We ran DFT-r2SCAN on interstitial S in Zr6O2N (space group Pnnm) (remark: with one O atom pushed out of its site) and found that its volume that one added S atom takes up is 20.1 Å³.